[r2SCAN+rVV10] LaSbTe (P4/nmm): theoretical VBM–CBM gap = 0.00 eV
[r²SCAN] IrGdLiH6 (F-43m): formation enthalpy = -0.55 eV atom⁻¹